Task: estimate the DFT (PBEsol) result for LiSbZr<sub>2</sub>O<sub>6</sub> (C2/m, no. 12).
Answer: ⟨d<sub>NN</sub>⟩ (Sb site, 5-fold coordination) 2.274 Å

Q: What does PBE+D3(BJ) give for MoTaSe<sub>2</sub>Te<sub>2</sub> (P-6m2, no. 187)?
A: The theoretical density is 8.529 g/cc, the average nearest-neighbor distance is 2.668 Å, the lattice parameter a is 3.407 Å, the lattice parameter c is 13.37 Å and the ⟨d<sub>NN</sub>⟩ (Ta site, 6-fold coordination) is 2.780 Å.

Q: What does LAK give for NbReSTe3 (P3m1) (remark: doubtful: it includes the strain energy of another functional's geometry)?
A: The formation enthalpy is -0.19 eV/atom.

Task: estimate the vdW-DF-cx result for BiAuCl<sub>4</sub> (Cmmm, no. 65) (remark: doubtful: it includes the strain energy of another functional's geometry).
Answer: formation enthalpy -0.68 eV/atom

Q: What does DFT (PBE) give for GaIn (R-3m)?
A: The theoretical density is 6.536 g/cc, the average nearest-neighbor distance is 3.081 Å, the lattice parameter a is 3.365 Å, the lattice parameter c is 14.35 Å and the ⟨d<sub>NN</sub>⟩ (Ga site, 12-fold coordination) is 3.223 Å.

Q: What does DFT (PBE) give for Pd<sub>3</sub>Nb<sub>4</sub>P<sub>8</sub> (P-4m2, no. 115) (at 3 GPa)?
A: The DOS near E<sub>F</sub> (about ±0.4 eV) is 0.411 states/eV per atom.

Task: estimate the r2SCAN+rVV10 result for alpha-PbO (P4/nmm).
Answer: calculated band gap E<sub>g</sub> 1.48 eV
Experimentally, PbO (P4/nmm) has a band gap of 1.92 eV (α-PbO litharge, tetragonal).

Task: estimate the DFT (LDA) result for ScGe2SbTe5 (P3m1) (remark: doubtful).
Answer: electron effective mass 0.27 m_0

Q: What does DFT (PBEsol) give for ordered Hf<sub>0.5</sub>Zr<sub>0.5</sub>O<sub>2</sub> (I4<sub>1</sub>/a, no. 88)?
A: The calculated smallest direct gap is 4.329 eV.

Task: estimate the DFT (PBE) result for LiPt6Cd (P4/mmm) (remark: doubtful: it includes the strain energy of another functional's geometry).
Answer: formation enthalpy -0.26 eV/atom

Q: What does DFT (r2SCAN) give for PbMnRbF<sub>7</sub> (Cmcm, no. 63)?
A: The net magnetic moment μ is 0.00 μB per atom.

Q: What does DFT (PBEsol) give for CoIr<sub>3</sub> (Cmmm, no. 65) (+1.5% biaxial strain in the (001) plane)?
A: The DOS near E<sub>F</sub> (about ±0.4 eV) is 1.225 states/eV per atom, the max. atomic spin moment m<sub>s</sub> is 1.433 Bohr magnetons, the ΔE vs. the undeformed cell is 12.72 meV/atom and the half-trace of the in-plane stress tensor (compression negative) is 9.945 GPa.